[revPBE+D3(BJ)] HgSO4 [Pmn21], freestanding sheet, 1 layer: electron affinity χ = 5.0 eV
[PBEsol] wurtzite CdTe [P63mc], (11-20) surface, 6.9 Å film: electron affinity χ = 3.6 eV; vs measured: CdTe (zinc blende, F-43m): electron affinity 4.28 eV (300 K)